{"formula": "GaAlNAs", "sg": "Pmm2", "xc": "SCAN", "DOS within ~0.2 eV of E_F [states/eV per atom]": 0.097}